First-principles data

## gas-phase dissociative ionization e⁻ + RhCp(CO)(PH3) → RhCp(CO) + PH3⁺ + 2 e⁻
r2SCAN-D4//ωB97X-D3(BJ) results
remark: not checked against measurements; a ground state's spin is unsure
thermochemical threshold energy at 0 K: 11.82 eV

## low-density a-InGaZnO4 model with ρ = 5.53 g·cm⁻³, O atom (bonded to 4 In; 3.03 Å from the defect) at an O vacancy holding one H (charge +1; as H on metal; the missing O was bonded to 2 In and 1 Ga; nearest metals Ga at 2.0 Å, In at 2.1 Å, In at 2.7 Å, Ga at 3.0 Å and Zn at 3.3 Å)
LAK on r2SCAN geometries results
remark: such values missed their lab check; a learned potential made the glass
quadrupole coupling C_Q of ¹⁷O: -2.15 MHz

## gaseous MoOCl2
PBE0-D3(BJ) results
dipole moment: 0.13 D
HOMO energy: -7.51 eV
calculated HOMO-LUMO gap: 4.01 eV
zero-point energy: 13.8 kJ/mol
standard entropy at 298 K: 337 J/(mol K)

## reaction Ir(acac)(CO)2* → Ir(CO)2* + acac* on Si-terminated IrSi(011) (axes b < a < c), acac: acetylacetonate
harmonic transition-state theory on RPBE//rev-vdW-DF2 results
log10 of the forward rate constant in s⁻¹ (200 °C): 13.0
log10 of the forward rate constant in s⁻¹ (300 °C): 13.1
log10 of the forward rate constant in s⁻¹ (400 °C): 13.1
log10 of the backward rate constant in s⁻¹ (300 °C, per site at unit coverages): 4.3
log10 of the reaction probability per collision from the gas (300 °C): -0.4

## uncovered (0001) face of ruthenium, N atom (in C4H12N2Ti; bonded to 2 C and Ti) of the adsorbed product of the step Ti(NMe2)3* → Ti(NMe2)2* + NMe2* (earlier: Ti(NMe2)4 dissociates at its bond to NMe2), 0.99 nm⁻² coverage
r2SCAN on r2SCAN+rVV10 geometries results
remark: the product may have lower forms; the hole is probably overscreened in this small cell
Bader charge of N (with the core hole, counting its charge): -1.20 e
adsorbate's gain of Bader electrons with the core hole (which overstates the charge transfer): 0.80

## As-site-doped InAs (F-43m) with 2.8×10²⁰ Te atoms per cm³ (1.56% of that sublattice), regular array of uncharged dopant atoms, r2SCAN+rVV10-optimized cell of the undoped host, spin-orbit effects omitted
TASK on r2SCAN geometries results
remark: not checked against measurements
band velocity relative to the undoped band's (corrected for the array's band folding, at the Fermi surface): 1
spectral weight kept by the unfolded band (at the Fermi surface): 99 %
share of the band on Te (at the Fermi surface): 0.9 %
share of the band on the replaced atom before doping (at the Fermi surface): 0.7 %

## CH3N(CH3)CH2CH(O)N(CH3)CH3 on Co(0001)
rev-vdW-DF2 results
remark: this method missed its lab check
formation energy (against CH4(g), NH3(g), H2O(g) and H2(g)): 4.59 eV

## aqueous Si–N bond cleavage in Si(NH2)F2-N(SiH3)2 (Si3N4 cluster model) by H2O with the assistance of H3PO4, 3 extra explicit H2O, [etchant] = 1 M, associative pathway
ωB97M-V/C-PCM//B3LYP-D4 results
remark: this method missed its lab check; probably overstates the barrier, as another protonated group would leave first; ωB97M-V's Si-N barriers are far below those from measured etch rates
Gibbs energy barrier at 25 °C (largest rise from the reactants or any minimum reached first, even off the path): 75.8 kJ/mol
log10 of the Eyring rate per bond in s⁻¹ (25 °C, 1 mol/L of etchant): -0.5

## Ta3N5 glass, one H2O molecule, lowest-energy site in one cell, centered 2.25 Å from the nearest atom of the pristine glass, shortest contact H–N 1.71 Å
rev-vdW-DF2 on r2SCAN+rVV10 geometries results
remark: not checked against measurements; a learned potential made the glass; for the intact gas, which may also react with the glass
solution energy (from the free gas, negative if bound): -0.28 eV

## Ti on Zn's site near the interface of amorphous Al2O3 on amorphous InGaZn4O7, 2.3 Å into the amorphous InGaZn4O7 from interface 1
HSE06 results
remark: one site in one model; shallow levels aren't counted
stable charge across the gap of amorphous InGaZn4O7: 2 e

## HCHO(a) → CH2(a) + O(a) on IrAl(110)-Al/Ir
RPBE//rev-vdW-DF2 results
activation barrier from the adsorbed reactant: 0.53 eV
energy of the transition state relative to the gas-phase reactant: -0.06 eV

## amorphous oxide of In and Ga in the atomic ratio 1:2, H atom (neighbours Ga at 1.61 Å (which has 4 O), In at 2.11 Å (3 O); nearest O at 2.44 and 2.56 Å) at an O vacancy holding one H (charge 0; as H on metal; the missing O was bonded to 1 In and 3 Ga; nearest metals Ga at 2.1 Å, In at 2.1 Å, Ga at 2.3 Å, Ga at 2.4 Å and Ga at 3.3 Å)
LAK on r2SCAN geometries results
remark: a learned potential made the glass; this form is never the stable one in HSE06
net s spin on the atom (in its PAW sphere): 0.013 electrons